Crystal; Symmetry; Theory; Ru–neighbour distance averaged over the 4 closest atoms [Å]
Mn3RuSc2Si4; C222; r²SCAN; 2.390